When Te substituting for Ga in hexagonal InGaO3 (P63/mmc) (25% Te) is calculated with DFT-r2SCAN, the lattice parameter c is 12.16 Å, the avg. dopant–NN distance (5 neighbors) is 2.224 Å and the volumetric strain based on volume per atom is 4.745 %.
We ran r²SCAN+D3(BJ) on a Se dopant on a S site (site 1 of 2) in 4Hb-TaS2 (site fraction 1/24) (remark: doubtful) and found that its lattice parameter c is 23.81 Å.